Simulation summary

bimolecular surface step on Al/Co-terminated CoAl(110) that takes Co(tmeda)Cl₂* + AlI₂* to Co(tmeda)Cl* + AlClI₂*, tmeda: tetramethylethylenediamine
functional: harmonic transition-state theory on optB88-vdW//rev-vdW-DF2
remark: the same calculation in rev-vdW-DF2 missed its lab check on barriers; an adsorbate has partly split; the barrier may be far too high, as the path may not begin at the reactant's lowest pose; further bonds break past the saddle
log10 of the backward rate constant in s⁻¹ (300 °C, per site at unit coverages): -4.4

free-standing (100) slab of polar orthorhombic (Pca21) HfO₂ with 6 cation layers, polar axis c, 1×2 cell, bare, doped with 1 La for Hf and 1 interstitial H per 51 Å² cell, dopants in the outermost cation layer
functional: PBEsol on r2SCAN+rVV10 geometries
remark: not checked against measurements; the doped film is only metastable
solution energy (taking up hexagonal La2O3 and H2O and giving off monoclinic HfO2): -2.009 eV per La
change on doping in the vacuum-level step (face near the dopants minus far face): -1.08 eV